Calculated properties

At the r2SCAN+U+rVV10 level, RbCrBr3 in P-1 shows an electron density of states mass of 5.1 m_e, an effective density of conduction states at 300 K of 2.9e+20 per cm³, a distance to the next conduction band of its spin of 2.10 eV, a distance to the conduction bottom of the other spin of 0.04 eV, a hole mass of 6.1 m_e and a hole density of states mass of 6.5 m_e.